{"formula": "Hf3CN2", "sg": "Immm", "xc": "Meep, on r2SCAN", "extinction ratio of the wire-grid polariser at a wavelength of 365 nm [dB]": 6.6, "wire-grid polarizer transmittance at 365 nm [%]": 74}
{"formula": "LaCuOTe (lanthanum copper oxytelluride)", "sg": "P4/nmm", "xc": "r2SCAN+rVV10", "crystallographic density D_x [g/cm³]": 7.13, "decomposition energy ΔE_d (compound minus competing phases) [meV/atom]": 6, "cohesive energy per atom [eV atom⁻¹]": 5.52}
{"formula": "HgPb7", "sg": "Fm-3m", "xc": "r²SCAN", "atomic volume [Å³ per atom]": 30}
{"formula": "BaInAlTe4", "sg": "P4/nbm", "xc": "r²SCAN", "computed lowest direct bandgap [eV]": 1.47}